| Compound | Symmetry | System | Method | Remark | Result |
|---|---|---|---|---|---|
| reaction SiCl2CH3* → SiClCH3* + Cl* on Si-terminated ZrSi2(021) (axes c < a < b) | - | - | rev-vdW-DF2 | this method missed its lab check; the barrier may be too low, as DFT didn't follow the whole path | activation barrier from the adsorbed reactant 0.40 eV |
| quartz (silica) | P3221 | C at an interstitial site, overall spin moment 1 μB when the defect charge is -1, 0 μB when it is -2 | HISS | this method missed its lab check | transition level above valence band (-1/-2) 7.71 eV; transition level below conduction band (-1/-2) 1.26 eV |
| 4H-silicon carbide | - | Si-site Ti, 4H polytype, charge -1, spin 1/2, on the quasi-cubic site of Si, about C1 symmetry, nucleus: Si with 4 C at 1.84 to 1.90 Å, 3.18 Å from the atom with the most spin, the lower in isotropic coupling's size of 2 such | PBEsol on HSE06 geometries | not fully relaxed; sensitive to the k-mesh; the isotropic part lacks core polarization | isotropic ²⁹Si hyperfine coupling a -18.3 MHz; axial ²⁹Si hyperfine coupling b (A∥ = a + 2b) -0.99 MHz |
| gas-phase reaction Sn(CH2tBu)Cl3 → SnCl3 + CH2tBu | - | - | a collision-limit estimate on r2SCAN-D4//PBE0-D3(BJ) | not checked against measurements | log10 of an upper bound on the high-pressure rate constant in s⁻¹ (200 °C) -7.5; log10 of an upper bound on the high-pressure rate constant in s⁻¹ (300 °C) -2.6; log10 of an upper bound on the high-pressure rate constant in s⁻¹ (400 °C) 0.8 |